DFT results

1. S₆Se₂Sn₃Zr in C2/m, #12: LDA mixing enthalpy with respect to P-3m1 ZrSn₃Se₈ and P-3m1 ZrSn₃S₈ 8.326 meV atom⁻¹
2. S₅Se₃Sn₃Zr in P1, #1: r²SCAN (remark: doubtful: it includes the strain energy of another functional's geometry) mixing enthalpy with respect to P-3m1 ZrSn₃Se₈ and P-3m1 ZrSn₃S₈ 8.793 meV atom⁻¹